{"formula": "Ga2NI", "sg": "P3m1", "xc": "rVV10", "energy of formation [eV per atom]": -0.07}